Calculated properties

Compound	Symmetry	Case	Theory	Remark	Result
hexagonal La2O3	P-3m1	interstitial Sn, in the lowest form on its migration path	r2SCAN	not checked against measurements	Ω_rel at q = 0 40.4 Å^3
m-phase HfO2 (P21/c) with a cerium content of 6.25% of all cations	-	clamped to the polar phase's (111) plane at 0% biaxial strain, in its own lowest orientation, one quasi-random Hf30Ce2O64 cell	r²SCAN+rVV10	the monoclinic phase is strongly distorted	average AIM (Bader) charge of Ce 2.42 e; average AIM (Bader) charge of Hf 2.73 e; average AIM (Bader) charge of O -1.36 e
4H-SiC	-	Cl_C center, on the hexagonal site of C, net spin 1 μB at charge 0 and 0 μB at charge -1	r2SCAN	such energies were too low in their lab check	vertical optical ionization energy, electron to the conduction band, initial charge state -1 0.70 eV; vertical luminescence energy for valence-band hole capture, initial defect charge -1 1.90 eV
cubic MgO	Fm-3m	Cu_i center, in the growth that favours it most, with chemical potentials relative to the elements of 0 eV for Cu	r²SCAN with HSE06 band edges	a lower state may be missing; not checked against measurements	formation energy at the VBM for charge state +2 2.45 eV; formation energy at the VBM for charge state +1 3.63 eV; E_form (EF at midgap) 6.90 eV
the gas-phase reaction Nb(NtBu)(NEt2)3 → Nb(NtBu)(NEt2)2 + NEt2	-	-	a collision-limit estimate on ωB97M(2)//PBE0-D3(BJ)	not checked against measurements	upper limit of log10 k∞ (k∞ in s⁻¹) at 200 °C -18.1; upper limit of log10 k∞ (k∞ in s⁻¹) at 300 °C -11.3; upper limit of log10 k∞ (k∞ in s⁻¹) at 400 °C -6.5
OH-terminated a-MoO3 (4.1 OH/nm²) as a model for molybdenum native oxide	-	reaction Ru(dmbd)(CO)3 → Ru(dmbd)(CO)2* + CO (Ru(dmbd)(CO)3 = tricarbonyl(2,3-dimethylbutadiene)ruthenium), 1.46 nm² cell, gas at 10 Pa	transition-state theory on optB88-vdW//r²SCAN+rVV10	r2SCAN+rVV10 missed its lab check on sticking probabilities; an approximate top, which may be no true saddle; its electronic state is in doubt; one patch of a glass that a learned potential made	common logarithm of the rate coefficient for the reverse process (per second) at 250 °C 9.1; log10 γ (γ = reaction probability per collision) at 250 °C -4.7
F-adsorbed diamond(100) (θ = 2.0 F/nm², clean starting surface: 2×1, symmetric dimers)	-	1.01 nm² cell	HSE06//r²SCAN+rVV10	r2SCAN+rVV10 missed its lab check on level shifts; r2SCAN+rVV10's magnetism here may be an artefact	vacuum potential energy step change from the unmodified surface, relative to the deep-slab potential 0.30 eV
OF⁻ formation from gaseous HOF by electron-induced ion-pair dissociation with loss of H⁺	-	-	ωB97M-V//ωB97X-D3(BJ)	not checked against measurements	0 K thermochemical threshold energy 15.40 eV
amorphous-phase InGaZnO4	-	In atom (bonded to 5 O at 2.05 to 2.18 Å), defect-free, quenched sample 1	LAK on r²SCAN geometries	such values missed their lab check, which had only other elements; a learned potential made the glass	QCC C_Q for In-115 234 MHz
bare W(110)	-	reaction Hf(MeCp)2Me(OMe) → C14H19HfO* + H* (by C-H scission; Hf(MeCp)2Me(OMe) = methoxo(methyl)bis(methylcyclopentadienyl)hafnium) at a full inhibitor layer of butylphosphonic acid (bound by BuPO3H2 → PC4H10O3* + ½ H2; 5.4 per nm²), less one molecule per cell,, 1.48 nm² cell, gas at 10 Pa	transition-state theory on optB88-vdW//r²SCAN+rVV10	not checked against measurements; from a constrained structure, not a true saddle; the final products' energy is unknown; the reference layer relaxed to a lower form; with estimated vibrations	log10(net TOF / s⁻¹) at 150 °C, without competing reactions -47.6; log10(net TOF / s⁻¹) at 250 °C, without competing reactions -39.3; log10(net TOF / s⁻¹) at 350 °C, without competing reactions -33.7
gas-phase dissociative ionization e⁻ + ZnMe(OH) → ZnMe⁺ + OH + 2 e⁻	-	-	PBE0-D3(BJ)//ωB97X-D3(BJ)	not checked against measurements	0 K thermochemical threshold energy 11.51 eV
hydroxyl-covered (0001) face of alpha-Al2O3 with 15.3 bridged OH groups/nm²	-	band of the O-H stretch of hydrogen-bonded OH bonded to two Al (one mode per cell) at the reacting site after the step O-H* + SiMe2(NMe2)2 → O-SiMe2(NMe2)* + HNMe2, 1.4 nm² cell	rev-vdW-DF2	not checked against measurements; the product may have lower forms	IR intensity per cell with the field normal to the surface 480 km/mol
amorphous mixed oxide of indium, gallium and zinc in the atomic proportions 1:4:1	-	O atom (bonded to 1 In and 2 Ga; 2.69 Å from the defect) at an O vacancy holding one H (charge +1; as H on metal; the missing O was bonded to 1 In and 2 Ga; nearest metals Ga at 1.7 Å, Ga at 1.9 Å, In at 2.2 Å, Ga at 3.4 Å and In at 3.4 Å)	r2SCAN	such values missed their lab check; a learned potential made the glass	¹⁷O quadrupolar coupling constant C_Q 4.82 MHz; quadrupolar asymmetry parameter ηQ 0.58
ZB InAs	-	W_i center, with the pure elements as reservoirs	rev-vdW-DF2 with HSE06 band edges	a lower state may be missing; not checked against measurements	E_form (EF at midgap) 4.43 eV; defect charge state q (EF at midgap) 3 e
Dy-doped anatase TiO2 with 2 Dy substituting for Ti and 1 oxygen vacancy per 8 formula units	-	lowest arrangement found, stress-free, space group P1, the ideal anatase cell's axes a ≤ b	LDA	not checked against measurements; the anatase cell is probably only metastable; the anatase cell is partly reconstructed; an anion lies between two sites, so this means little; includes local shifts around the defects	average polar displacement of Ti along a 0.047 Å; mean polar off-centring of titanium along the b axis 0.011 Å; avg. Ti polar shift ∥ c 0.059 Å; polarization P from ionic displacements and formal charges 12.9 μC cm⁻²
aqueous cleavage of the Si-O bond of Si(OPO(OH)2)(OSiH3)2-OSiH3 (a cluster model of SiO2) by HF2⁻	-	3 further explicit waters, etchant at 1 mol/L, associative path	LC-ωPBE-D3(BJ)/SMD//B3LYP-D4	this method missed its lab check	maximum Gibbs energy rise from the reactants or any minimum to a later transition state at 25 °C 32.2 kJ/mol; log10 of the Eyring rate constant per bond (s⁻¹) at 25 °C and 1 M etchant 7.2
(111) facet of Al3Sc, Al/Sc-terminated, with adsorbed N(CH3)2	-	1.16 nm² cell	rev-vdW-DF2	the surface itself rearranges; at best metastable in rev-vdW-DF2; may be far too high, as forms that rebuild the surface were set aside	Φ at 6.9 adsorbates per nm² 3.06 eV; average QTAIM (Bader) charge per adsorbate at 6.9 nm⁻² -0.73 e
rs-AlN with 50 cation% Y	-	stress-free, one quasi-random Al24Y24N48 cell	HSE06 on r²SCAN+rVV10 geometries	this method missed its lab check	calculated band gap Eg (counting any defect levels) 2.41 eV
gas-phase dissociative ionization e⁻ + GaH2(OMe) → GaH2 + OCH3⁺ (rearranged) + 2 e⁻	-	-	CCSD(T)//ωB97X-D3(BJ)	not checked against measurements	0 K thermochemical threshold energy 11.27 eV
aqueous-phase ligand substitution [Ba(H2O)9]²⁺ + C3H2O4²⁻ → [Ba(C3H2O4)(H2O)6] + 3 H2O	-	ligand, in any protonation state: malonate	LC-ωPBE-D3(BJ)/SMD//B3LYP-D4 with no outer waters	the same calculation in ωB97M-V/SMD missed its lab check; the method's mean absolute error on like measurements is 8.8 log units	log10 of the stability constant at 25 °C 7.4
adsorbate-free Cu(111)	-	surface Cu atom (bonded to 9 Cu, and to Cl of the adsorbate; 0.1 Å above the adsorbate-free surface's top heavy atom; one of 4 alike) beside reacted MoOCl4 (split into Cl3MoO (on Cu) and Cl (on Cu)), coverage 1.14 per nm²	r²SCAN on r²SCAN+rVV10 geometries	other products may be lower	initial-state Bader charge of Cu (no core hole) 0.11 e; final-state Bader charge of Cu, including the core-hole charge 0.61 e; range (max − min) of Cu 2p3/2 shifts over like atoms in the initial-state approximation 0.18 eV
polar orthorhombic (Pca21) Hf0.5Zr0.5O2 with Y on 12.5% of the cation sites and Ta on 12.5% of the cation sites	-	stress-free, one quasi-random Hf12Zr12Y4Ta4O64 cell, uniform polarization reversal with oxygen crossing the cation planes, through Pbcm	r2SCAN	the same calculation in r2SCAN+rVV10 missed its lab check; real films switch at far lower fields	intrinsic switching field from the maximum slope of the energy path, forward 16.4 MV/cm; Ec,int from the path's maximum slope, backward direction 16.9 MV/cm
freestanding Hf0.5Zr0.5O2 membrane with (111) faces and 8 cation layers, derived from the polar oIII polymorph (Pca2_1)	-	polar axis c, Hf and Zr in alternate planes, in-plane lattice relaxed, with areas as cut, bare	r²SCAN+rVV10	the same calculation in HSE06 missed its lab check; the k-mesh can miss a band edge	IE from the bulk valence band edge (P⁺ face) 5.64 eV; ionisation potential from the bulk valence band maximum at the negatively polarised face 8.93 eV
monoclinic HfO2	P21/c	Te on O's site, on the O site with 4 Hf neighbours at a mean 2.20 Å, net spin 0 μB at charge +4 and 1 μB at charge +3	HISS	it has rearranged away from the named sites; one charge is never the lowest (negative U); an unsure charge correction; the host also self-traps holes; such barriers missed their lab check, and real ones can be far lower	classical barrier to hole trapping by the defect in charge state +3, from configuration-coordinate curves 0.57 eV; activation barrier for capture of a hole at charge +3, Marcus model 0.54 eV